Calculated properties

| crystal | space group | theory | computed band gap [eV] |
|---|---|---|---|
| YSc2Hf3C3N3 | Cm, No. 8 | TM | 0.0 |